Calculated properties

Task: estimate the PET-OMat-S (machine-learned potential) result for SnGe₂Te₃ (P3̄m1) (under biaxial strain of +1% in the (0001) plane).
Answer: volume 29.2 Å^3/atom